Simulation summary

- Ba2TeO5 in No. 62, (001) surface plane: r²SCAN+rVV10 surface energy 0.65 J/m2